Calculated properties

Crystal	Symmetry	System	Theory	Result
tetragonal BiSn₄Te₅	I4/m, tetragonal	I_Te center (next to 1 Bi and 5 Sn), 1 of 15 replaced	DFT-LDA	electronic density of states near the Fermi level (within about 0.4 eV) 0.436 states/eV per atom
orthorhombic Nb₅B₂As	Fmmm, orthorhombic	Bᵢ[0] center, 32-atom host supercell	GGA-PBEsol	electronic density of states near the Fermi level (within about 0.4 eV) 0.359 states/eV per atom
tetragonal Al₂CuCr	P4/mmm, tetragonal	-	DFT-LDA	electronic density of states near the Fermi level (within about 0.4 eV) 0.552 states/eV per atom; spin polarization around the Fermi energy 9.71 %; largest atomic spin magnetic moment 2.104 μB
ε-Al₈Fe₅	-	Pd_Fe center (12-fold site), 1 of 10 replaced	HSE03	electronic density of states near the Fermi level (within about 0.4 eV) 0.351 states/eV per atom; spin polarization around the Fermi energy -19.27 %; total magnetization of the cell 20.5 μB; largest atomic spin magnetic moment 2.949 μB